La-doped zinc-blende GaN (4.17% of cations replaced) (σ = 0, single SQS configuration, Ga₄₆La₂N₄₈) was studied in DFT (r2SCAN) (remark: not checked against measurements), where its a-axis length equals 4.543 Å.